DFT results

When a Cl atom (in Cl3Hf; bonded to Hf, and to Zn of the surface; one of 2 alike) of the adsorbed product of the step O-H* + HfCl4 → O-HfCl3* + HCl on hydroxylated wurtzite ZnO(0001), with 5.6 bridging OH per nm² (coverage 0.92 per nm²) is calculated with HSE06 ΔSCF on r²SCAN+rVV10 geometries (remark: not checked against measurements; the slab has an unscreened polarization field; the product may have lower forms), the Cl 2p3/2 BE shift (reference: Cl attached to Hf in HfCl4 vapor) is -4.20 eV. We ran rev-vdW-DF2 on Si-terminated Mo3Si(110) with one Mo atom 4.1 Å below the surface replaced by In and found that its In height above the topmost atoms of the clean surface is -4.04 Å, its In off-centering distance is 0.08 Å, its d_min(In–Mo) is 2.58 Å, its d_min(In–Si) is 2.78 Å, its q_Bader(In) is 0.19 e and its maximum host-atom displacement is 0.17 Å. When the reaction Cu(hfac)2 → Cu(hfac)* + hfac* (Cu(hfac)2 = bis(hexafluoroacetylacetonato)copper) on clean Cu(111) (1.48 nm² cell, gas at 10 Pa) is calculated with transition-state theory on optB88-vdW//r²SCAN+rVV10 (remark: r2SCAN+rVV10 missed its lab check on sticking probabilities; a lower, reacted state exists; the adsorbed molecule has a nearly broken bond), the Arrhenius parameter Ea for the rate constant from the adsorbed state at 250 °C is 0.05 eV, the lg(k/s⁻¹) for the reaction starting from the adsorbed state, 250 °C is 11.3 and the base-10 logarithm of the per-site forward rate in s⁻¹ at 250 °C, assuming no reverse reaction is 4.0. When the aqueous cleavage of the Si-N bond of SiH3-NHSiH3 (a cluster model of hydrogen-rich nitride or polysilazane) by water (helped by H3PO4) (3 further explicit waters, etchant at 1 mol/L, associative path) is calculated with ωB97M-V/C-PCM//B3LYP-D4 (remark: this method missed its lab check; in ωB97M-V/SMD it lies below a neighboring minimum, so is no barrier from that side), the Gibbs free energy of TS2 (Si–N bond cleavage with H transfer) relative to the separated reactants at 25 °C is 25.2 kJ/mol.